DFT results

compound  space group  case  method  remark  configurational energy relative to the ordered P3m1 structure containing 33% unlike pairs [meV/atom]
MgZn2O3  P3m1  P3m1 order with 17% unlike pairs  DFT-LDA  doubtful: it includes the strain energy of another functional's geometry  2.286